Crystal, Space group, System, Method, Result
Rb2AgInCl6 double perovskite, Fm-3m, -, DFT (PBE), formation energy -1.4 eV/atom
ScTlSe2, "R-3m, no. 166", "(11-20) slab, t_film = 5.8 Å", DFT (PBEsol), electron affinity 3.9 eV
SnGe5N8, "R-3m, no. 166", -, PBEsol+D3(BJ), computed widest gap near the Fermi level 1.012 eV; computed gap between filled and empty levels 1.012 eV
WMoSi4, "Cmme, no. 67", -, DFT (r2SCAN), density of states within about 0.4 eV of the Fermi level 0.094 states/eV per atom